Simulation summary

Task: estimate the HSE06 on r2SCAN geometries result for Si3Ge (P-4m2) with P on 12.5% of the Ge sites (1.5×10²¹ cm⁻³) (ordered alloy, periodic array of neutral dopants, at the undoped r2SCAN lattice, no spin-orbit coupling) (remark: not checked against measurements).
Answer: n/N_D 1 and calculated band gap E_g of the undoped host 0.905 eV

Task: estimate the RPBE + defect scattering theory result for Mg on Ni's site in NiAl [Pm-3m] (remark: not checked against measurements).
Answer: residual resistivity increase per at.% of defects, dilute limit 2.85 μΩ cm per at.%

Task: estimate the ωB97M-V/SMD//B3LYP-D4 result for the second transition state of water attack on the SiGe model cluster SiH2F-GeH3 in aqueous solution (Si–Ge cleavage pathway) (3 further explicit waters, in pure water, associative path; at this point: Si-Ge breaks).
Answer: Si–Ge(leaving group) Wiberg bond index 0.15, IAO partial charge of the central Si 1.40 e and intrinsic atomic orbital (IAO) charge of the departing germanium -0.36 e

Q: What does transition-state theory on optB88-vdW//r2SCAN+rVV10 (no better than guessing on published processes) give for the initial uptake of MoF6 with no inhibitor on clean W(110) vs. a-Si3N4, σ(NH2) = 4.3 nm⁻², σ(NH) = 4.3 nm⁻² (precursor partial pressure 10 Pa) (remark: r2SCAN+rVV10 missed its lab check on sticking probabilities; first steps on ideal surfaces, not a film's selectivity; one patch of a glass that a learned potential made; the limits are for a further step that takes 1 s or no time; the slab has a lower form; this approach missed its lab check on selectivity; uptake on W(110) may be too high)?
A: The lower bound on log10(r_uptake on W(110) / r_uptake on Si3N4) at 550 °C is 1.4 and the upper bound on log10 of the uptake-rate ratio, W(110) to Si3N4, at 550 °C is 2.4.